Computed values

[r2SCAN] ZnTiO₃ (#36), +1.5% uniaxial strain along [010] (remark: without LO-TO splitting): maximum zone-center phonon frequency (no LO-TO splitting) = 771 1/cm